Calculated properties

| crystal | symmetry | theory | result |
|---|---|---|---|
| La2Ni2Sb | P4/mbm, #127 | DFT (r2SCAN) | cell volume per atom 22.4 A^3/atom |
| Sc2ZrCu | P4/mmm | DFT (r2SCAN) | unsigned quadrupole coupling constant (QCC) of Zr 5.63 MHz; highest zero-field quadrupole resonance frequency of the Zr nuclei 1.69 MHz; EFG V_zz (Cu) -1.34 ×10²¹ V/m²; asymmetry parameter of the electric field gradient at Cu 0.00; unsigned quadrupole coupling constant (QCC) of Cu 7.11 MHz; highest zero-field quadrupole resonance frequency of the Cu nuclei 3.55 MHz |
| ZrP2 | Pnma | DFT (r2SCAN) | ħω_p 2.25 eV; rms electron group velocity at E_F 5.21 ×10⁵ m/s; ρλ 54.0 ×10⁻¹⁶ Ω m²; minimum plasma frequency 1.58 eV; max. plasma freq. 2.59 eV; resistivity × MFP along the best axis 39.1 ×10⁻¹⁶ Ω m² |
| CaAg2Ga4 | C2/m, #12 | DFT (r2SCAN) | 3d-projected local density of states at the Fermi level per eV per calcium atom 0.36; 4d-projected local density of states at the Fermi level per eV per silver atom 0.063; 4s-projected local density of states at the Fermi level per eV per gallium atom 0.073; 4p-projected local density of states at the Fermi level per eV per gallium atom 0.35 |
| CrTi2Se6 | C2/m, #12 | r2SCAN+rVV10 | volume scaling exponent of the magnetic moment 0.13; B 30.7 GPa |
| HfVO4F | C2/m | hybrid DFT (HSE06) | theoretical min. direct gap 4.47 eV; theoretical SOC-corrected band gap 4.29 eV; theoretical SOC-corrected minimum direct gap 4.47 eV |
| Ca6InN5 | P63/mcm | DFT (r2SCAN) | in-plane (ab) electron effective mass 0.44 mₑ; electron effective mass m_e* along the c direction 0.34 mₑ |
| Y2Pt4SnGe3 | P-4m2 | DFT (r2SCAN) | reflectance at 450 nm 41 %; reflectance at 550 nm 45 %; reflectance at 633 nm 55 %; reflectance at 650 nm 57 % |
| La6SbO12 | R-3 | DFT (r2SCAN) | magnetic moment 0.05 μB/atom |
| BeV2O6 | C2/c | r2SCAN shifted to the HSE06 gap | refractive index at 589 nm at 4° to the c axis 1.91; refractive index n_b at 589 nm 1.99; refractive index nearly perpendicular to (100) at a wavelength of 589 nm 2.06 |
| Hf8Rh3Ag | P4/mmm | DFT (r2SCAN) | bulk modulus K 145 GPa |
| CaNbO4 | P-1, #2 | DFT (r2SCAN) | average Bader charge of Ca 1.65 e; average Bader charge of Nb 2.80 e; average Bader charge of O -1.11 e |
| CsRbUSe3 | C2/c, #15 | r2SCAN+rVV10 | EFG V_zz (Cs) -3.76 ×10²¹ V/m²; asymmetry parameter of the electric field gradient at Cs 0.21; unsigned quadrupole coupling constant (QCC) of Cs 0.312 MHz; highest zero-field quadrupole resonance frequency of the Cs nuclei 0.066 MHz; EFG V_zz (Rb) 3.97 ×10²¹ V/m²; asymmetry parameter of the electric field gradient at Rb 0.68 |
| FePt2Ag | P4/mmm, #123 | DFT (r2SCAN) | DOS at the Fermi level (SOC included) 0.38 per eV per atom |
| CaIr | P6_3/mmc, #194 | DFT (r2SCAN) | ε″ (interband, 3 eV) 6.0; ε″ (interband, 5 eV) 7.8 |
| Sc6P3SeS2 | C2/m, #12 | DFT (r2SCAN) | L* 58; colour parameter a* -2; b* coordinate in CIELAB colour space -8; CIELAB chroma C* 8 |
| alpha-SrBr2 | - | r2SCAN+rVV10 | elastic constant C11 55.6 GPa; elastic constant C12 21.4 GPa; elastic constant C13 16.2 GPa; elastic constant C33 37.4 GPa; elastic constant C44 13.6 GPa; elastic constant C66 15.4 GPa |
| Ac3Pt4Si2 | C2/m, #12 | DFT (r2SCAN) | DOS at the Fermi level (SOC included) 0.51 per eV per atom |
| double perovskite Sr2AlTaO6 | - | r2SCAN shifted to the HSE06 gap | photon energy hν at the 10 per micron onset of direct absorption 5.94 eV; α_dir(589 nm) 0.00 per μm; ideal solar cell efficiency for a 0.5 μm thick absorber with direct absorption only 0.0 % |
| ScPtGaSi | Amm2, #38 | DFT (r2SCAN) | minimum Pt–Si interatomic distance 2.45 angstrom; minimum Ga–Si interatomic distance 2.50 angstrom; minimum Sc–Pt interatomic distance 2.74 angstrom |
| AcCdPO | P4/nmm, #129 | DFT (r2SCAN) | cell volume per atom 21.3 A^3/atom |
| La2CuAu3Si4 | P-4m2, #115 | DFT (r2SCAN) | average interband ε₂ between 800 and 2500 nm 27 |
| Zn2V4O9 | P-1, #2 | r2SCAN+U | theoretical bandgap 0.16 eV |
| Sc3Rh2In4 | P-6, #174 | DFT (r2SCAN) | 3d-projected local density of states at the Fermi level per eV per scandium atom 0.54; 4d-projected local density of states at the Fermi level per eV per rhodium atom 0.42; 5s-projected local density of states at the Fermi level per eV per indium atom 0.022; 5p-projected local density of states at the Fermi level per eV per indium atom 0.32 |
| La2Ni4CuSn3 | P-4m2, #115 | DFT (r2SCAN) | mean La Bader volume 22.1 Å3; mean Ni Bader volume 16.5 Å3; mean Cu Bader volume 16.1 Å3; mean Sn Bader volume 22.6 Å3 |
| MnTiF6·6H2O | R-3 | r2SCAN+U+rVV10 | site-projected magnetic moment of Mn 4.30 μ_B |
| MgZn7Ga12 | R-3, #148 | DFT (r2SCAN) | hyperbolic bandwidth 0.00 eV; average interband ε₂ between 800 and 2500 nm 111 |
| NaLi2Mg2SbO6 | C2/m | DFT (r2SCAN) | energy above hull (E_hull) 22 meV atom⁻¹; cohesive energy per atom 4.58 eV atom⁻¹; mass density 4.16 g/cm3; ΔE_f with SOC -2.302 eV atom⁻¹ |
| MgTaNbO6 | P-31c, #163 | r2SCAN + spin-orbit coupling | valence-band spin splitting 0.00 meV; linear-in-k valence-band spin-splitting parameter 0.00 eV Å; conduction-band spin splitting 0.00 meV; SOC-induced spin-splitting parameter α (conduction band) 0.00 eV Å |
| TaFeIrAl | F-43m, #216 | DFT (r2SCAN) | ħω_p 2.73 eV; rms electron group velocity at E_F 3.82 ×10⁵ m/s; ρλ 26.7 ×10⁻¹⁶ Ω m² |
| Fe14CoSi | Cmmm, #65 | DFT (r2SCAN) | bulk modulus K 177 GPa |
| Ac2SnCl2 | P-3m1 | r2SCAN+rVV10 | unsigned quadrupole coupling constant (QCC) of Cl 0.211 MHz; highest zero-field quadrupole resonance frequency of the Cl nuclei 0.106 MHz |